DFT results

Q: What does HSE06 give for a substitutional Ga impurity at the Cd site next to a substitutional Ga impurity at the Cd site in cubic cadmium(II) telluride?
A: The μ_spin(q = +2) is 0 μ_B and the μ_spin(q = 0) is 0 μ_B.

Task: estimate the HSE06 result for a substitutional Si impurity at the Hf site next to a substitutional Ta impurity at the Hf site in ordered Hf0.5Zr0.5O2 (Pc, No. 7) (an ordered alloy) (remark: some electrons of Si_Hf–Ta_Hf(-4) may be the host's own; Si_Hf–Ta_Hf(-4) may not be converged; some electrons of Si_Hf(-2) may be the host's own; some electrons of Ta_Hf(-4) may be the host's own).
Answer: binding energy (n-type limit, EF = Ec, > 0 is attractive) -0.83 eV

Task: estimate the r²SCAN with HSE06 band edges result for a substitutional F impurity at the O site in SrTiSiO5 (C2/c, No. 15) (site 4e at 0 0.06 0.25) (remark: further charges may be stable; Its formation energy is below zero at every Fermi level, so either the crystal takes up this defect in bulk, or a competing phase that would limit it isn't listed).
Answer: ε(+1/0) − Ev 3.70 eV and Ec − ε(+1/0) 0.82 eV

Q: What does r2SCAN give for the (10-11) surface of CaIr2P2 (P3221) (ending in P over Ir, from the bulk band edges)?
A: The electron affinity χ is 4.20 eV.

Q: What does r²SCAN+rVV10 give for the (001) surface of KSn2Cl5 (I4/mcm) (ending in half a plane of Sn2Cl over 2 Cl, from the bulk band edges)?
A: The electron affinity χ is 3.02 eV.

Q: What does r²SCAN+U+rVV10 give for the (10-11) surface plane of CdI2-type cobalt dibromide (outermost layer half a layer of Co, subsurface Br)?
A: The γ_surf is 0.56 J/m^2.

Q: What does r²SCAN with HSE06 band edges give for a missing Zn atom in stannite-type copper zinc tin selenide (in the growth that favours it most) (remark: further charges may be stable)?
A: The energy of defect formation with the Fermi level at the gap centre is 1.26 eV.

Q: What does r²SCAN with HSE06 band edges give for Ag3Sn2Ge3P6 (I-43m)?
A: The p-type doping limit above the VBM is -0.62 eV and the n-type doping limit below the CBM is 0.17 eV.

Task: estimate the r²SCAN with HSE06 band edges result for a substitutional O impurity at the N site in ordered In0.25Al0.75N (Cm, No. 8) (site 2a at 0.42 0 0.73, in equilibrium with the phases into which the crystal would decompose) (remark: further charges may be stable).
Answer: energy of defect formation with the Fermi level at the gap centre 0.10 eV

Q: What does r2SCAN give for the (201) surface of Y4Co2InGe4 (C2/m) (ending in Y over Ge)?
A: The local magnetic moment of the topmost Co atoms is 1.40 μ_B.

Task: estimate the HSE06 result for antisite Si on the N sublattice in β-trisilicon tetranitride (site 2c at 1/3 2/3 0.25) (remark: further charges may be stable).
Answer: zero-phonon line for hole capture in charge state -1 4.17 eV, reorganisation energy λ for hole capture by a centre of charge -1 0.75 eV, ⟨ħω⟩ (h⁺ capture, initial q = -1) 88 meV, lower limit of the Huang-Rhys parameter for hole capture at q = -1 8.6, ΔEb (classical, nonradiative hole capture, q = -1) 3.88 eV and PL band maximum ħω_max for radiative capture of a VBM hole in charge state -1 3.42 eV

Q: What does HSE06 give for the (010) surface of CaCN2 (Pnma) (ending in CaCN2 over CaCN2, from the bulk band edges)?
A: The electron affinity χ is 0.11 eV.

Task: estimate the r2SCAN result for a randomly mixed alloy of Sc0.5Dy0.5AlO3 (Pnma, No. 62).
Answer: mixing enthalpy 18.9 meV atom⁻¹, Ω (regular solution model) 0.378 eV per shared site, theoretical density 6.09 g/cm³ and relative volume of mixing ΔV_mix/V_Vegard 0.5 %

Task: estimate the r2SCAN result for B_{i} migration in rock-salt tantalum(IV) carbide (Fm-3m, No. 225).
Answer: three-dimensional migration energy 1.30 eV

Task: estimate the r²SCAN+rVV10 result for BaNi (P6_3/mmc, No. 194).
Answer: layer thickness z_max − z_min from atomic coordinates 4.10 Å, monolayer strain on release from the crystal 0.0 %, repeat distance per layer in the bulk 8.43 Å and shortest interlayer contact distance d_min 4.93 Å

Q: What does r2SCAN give for the (111) surface plane of RuIn3 (P4_2/mnm, No. 136) (outermost layer half a layer of In, subsurface In)?
A: The electron work function is 4.08 eV.

Q: What does r²SCAN+rVV10 give for gallium(I) chloride (C2/m, No. 12)?
A: The formation enthalpy is -0.90 eV atom⁻¹.

Q: What does DD-RSH-CAM give for a substitutional Li impurity at the Hg site in Hg2P2O7·2H2O (P-1, No. 2) (site 2i at 0.19 0.23 0.02) (remark: further charges may be stable)?
A: The ε(0/−1) − Ev is 2.13 eV and the Ec − ε(0/−1) is 3.76 eV.

Task: estimate the r²SCAN with HSE06 band edges result for a substitutional Co impurity at the Si site in Si2(CN2)N2 (Aea2, No. 41) (remark: further charges may be stable).
Answer: zero-phonon line for hole capture in charge state -2 3.21 eV, reorganisation energy λ for hole capture by a centre of charge -2 0.55 eV, ⟨ħω⟩ (h⁺ capture, initial q = -2) 119 meV, lower limit of the Huang-Rhys parameter for hole capture at q = -2 4.6, ΔEb (classical, nonradiative hole capture, q = -2) 3.26 eV and PL band maximum ħω_max for radiative capture of a VBM hole in charge state -2 2.67 eV

Q: What does HSE06 give for La on Ba's site in Ba2YGaTe5 (Cmc21) (site 4a at 0 0.13 0.36)?
A: The ε(+1/0) − Ev is 1.06 eV and the Ec − ε(+1/0) is 0.02 eV.

Q: What does r2SCAN give for the (10-11) surface plane of platinum monoboride (R-3m, No. 166) (outermost layer Pt, subsurface B)?
A: The electron work function is 5.13 eV.

Task: estimate the DD-RSH-CAM result for a missing O atom in Cd4OS3 (Pmn2_1, No. 31) (remark: further charges may be stable).
Answer: ε(+2/0) − Ev 1.41 eV and Ec − ε(+2/0) 0.92 eV

Q: What does r²SCAN+rVV10 give for a self-trapped hole in Mg3Se2S (Cc)?
A: The self-trapping energy EST is 0.17 eV, the level energy relative to the VBM (E − E_VBM) is 0.61 eV, the strain energy of the distorted lattice is 0.44 eV and the hopping activation energy Ea is 0.03 eV.

Task: estimate the HSE06 result for interstitial H in Ag2Al2TeS3 (C2).
Answer: ε(+1/−1) − Ev 1.65 eV and Ec − ε(+1/−1) 0.95 eV